PBE0@PBE run on (11-20)-oriented WZ aluminum arsenide surface, film 12.0 angstroms in thickness finished: E_vac − E_VBM = 6.2 eV; vs experiment: AlAs (F-43m): ionisation energy = 6 eV
HSE06@PBE run on (1 1 0)-oriented rock-salt NaCl surface (space group Fm-3m), film 4.0 angstroms in thickness finished: calculated VBM–CBM gap = 5.8 eV; vs experiment: bulk NaCl (Fm-3m): band gap = 8.6 eV (298 K)
MACE-MPA-0 (machine-learned potential) run on CaIn2As2 (space group P6_3/mmc), neutral indium-on-calcium antisite defect, pure-element reservoirs, 30-atom supercell finished: formation energy = 2.6 eV
PBE+D3 run on In3Ga2P5 (space group I-4m2), (100) surface, 8.2 Å film finished: electron affinity χ = 4.0 eV
r²SCAN run on alpha-MoB2 (space group P6/mmm) finished: average DOS within approximately ±0.2 eV of the Fermi level = 0.475 states/eV per atom, mean carrier speed at the Fermi energy = 6.708 10⁵ m/s
GGA-PBEsol run on LiAlF4 (lithium tetrafluoroaluminate) (space group P-43m) finished: average volume per atom = 12 Å^3/atom
GGA-PBEsol run on Mg2ZnPAs (space group P3m1), neutral arsenic-on-zinc antisite defect, pure-element reservoirs, 30-atom supercell (remark: doubtful: it includes the strain energy of another functional's geometry) finished: formation energy = 2.0 eV
GGA-PBE run on Cs2Zn2Cl3Br3 (space group P-6m2) finished: average electron effective mass = 0.37 m_0